Calculated properties

| Formula | Symmetry | Method | Volume [Å³/atom] |
|---|---|---|---|
| Ag2ZnCoS3 | Pm | r2SCAN+rVV10 | 17.8 |